Computed values

According to r²SCAN+rVV10 on rev-vdW-DF2 geometries, an ordered monolayer of the carboxylic acid C12H24O2 (R-COOH → RCOO* + ½ H2, R = undecyl) on unmodified iridium (111) (coverage 4.49 molecules nm⁻², 2 per surface cell) (remark: not checked against measurements) has a WF of the uncoated surface of 5.64 eV.
According to rev-vdW-DF2, an ordered monolayer of the thiol C7H8S (R-SH → RS* + ½ H2, R = benzyl) on unmodified copper (100) (coverage 3.94 molecules nm⁻², 2 per surface cell) (remark: not checked against measurements) has a WF of the uncoated surface of 4.82 eV.
At the r²SCAN+rVV10 on rev-vdW-DF2 geometries level, an ordered monolayer of the phosphonic acid C10H6F17O3P (R-PO(OH)2 → RPO3H* + ½ H2, R = 1H,1H,2H,2H-perfluorodecyl) on uncoated θ-TaN(0001) whose outermost layer is Ta (coverage 3.84 molecules nm⁻², 2 per surface cell) (remark: not checked against measurements) shows a WF of the uncoated surface of 5.24 eV.
According to BEEF-vdW on rev-vdW-DF2 geometries, an ordered monolayer of the phosphonic acid C8H19O3P (R-PO(OH)2 → RPO3H* + ½ H2, R = octyl) on unmodified aluminum (111) (coverage 4.84 molecules nm⁻², 1 per surface cell) (remark: not checked against measurements) has a WF of the uncoated surface of 4.32 eV.